DFT results

- HfReS₃Se (space group P3m1), [11̄00], [0001] shear strain component = +3%: PBE+D3(BJ) mean distance to the nearest neighbour 2.483 Å, shortest distance from Hf to its first shell of neighbours 2.502 Å, longest distance from Hf to its first shell of neighbours 2.649 Å
- MnTe (space group Cmc2₁): HSEsol (remark: doubtful: the step to a band edge, which was taken from another method's bands, may not hold here) computed band gap 2.9 eV [experiment: MnTe (P63/mmc): band gap = 1.3 eV (approximate)]
- TiTaMo₂ (space group Imm2): SevenNet-0 (machine-learned potential) shear modulus (Hill average) 37.41 GPa, Young's modulus (Hill average) 105.9 GPa, Poisson's ratio (Hill average) 0.415, longitudinal speed of sound in a polycrystal 4.932 km/s, transverse speed of sound in a polycrystal 1.881 km/s, elastic Debye temperature 249.4 K
- YGaAlN₃ (space group Cm), +1.5% uniaxial strain parallel to [100]: PBE longest distance from Ga to its first shell of neighbours 2.007 Å, mean transverse strain -0.512 %